Computed values

Formula & Case & Method & Remark & Areal density of contacts from the film's O to the electrode's Ti [per nm²] & Shortest length of contacts from the film's O to the electrode's Ti [Å] & Mean length of contacts from the film's O to the electrode's Ti [Å] & Areal density of contacts from the film's Hf to the electrode's Ti [per nm²] & Shortest length of contacts from the film's Hf to the electrode's Ti [Å] & Mean length of contacts from the film's Hf to the electrode's Ti [Å] \\
\hline
TiN/o-Hf0.5Zr0.5O2/TiN stack in short circuit ((001)-oriented Pca2_1 film, N-terminated (111) electrodes) & 8 cation planes thick, ordered alloy, rock-salt TiN strained to fit the film, abrupt single-domain model, polarization counted from cubic fluorite, with 1/2 O added for each outermost cation at its top interface, polarized toward the top interface, at the interface that the polarization points away from & r2SCAN+rVV10 & not checked against measurements; an electrode reconstructed & 8.8 & 1.96 & 2.10 & 5.0 & 3.12 & 3.51 \\